Calculated properties

r²SCAN predicts that a (110) slab of Ir3Ti4W (#229) has a γ_surf of 2.35 J/m^2. r²SCAN+rVV10 predicts that a (0001) slab of Bi2In2Te5 (#164) has a γ_surf of 0.17 J/m^2. r²SCAN gives a (0001) slab of CaO6SiTe (#149) a γ_surf of 1.15 J/m^2. r²SCAN predicts that a (101) slab of AlInS4Zn (#82) (remark: may be polar) has a γ_surf of 0.56 J/m^2. r²SCAN gives a (11-20) slab of Al2MnSi (#194) a γ_surf of 1.35 J/m^2. r²SCAN gives the (100) surface of YAuIn2 (I4/mmm) a γ_surf of 0.98 J/m^2. r²SCAN+U gives a (13-2) slab of CrF5Zn (#15) a γ_surf of 0.71 J/m^2. r²SCAN gives the (211) surface of ScFe4Si2 (Pnnm) a γ_surf of 2.12 J/m^2. r²SCAN gives a (10-13) slab of GaSnSr (#194) a γ_surf of 0.66 J/m^2. r²SCAN predicts that a (201) slab of Rb2Te3 (#62) has a γ_surf of 0.15 J/m^2. r²SCAN predicts that a (10-10) slab of CInV2 (#194) has a γ_surf of 1.73 J/m^2. r²SCAN gives the (20-21) surface of δ′-NbN (P63/mmc) a γ_surf of 2.47 J/m^2. r²SCAN+rVV10 predicts that a (11-1) slab of Sb3Se4 (#12) has a γ_surf of 0.20 J/m^2. r²SCAN gives the (11-3) surface of Y2Zr3Si4 (P21/c) a γ_surf of 1.74 J/m^2. r²SCAN predicts that a (100) slab of BSc3Tl (#221) has a γ_surf of 1.22 J/m^2. r²SCAN predicts that a (101) slab of Ag2HgSe4Si (#121) has a γ_surf of 0.25 J/m^2.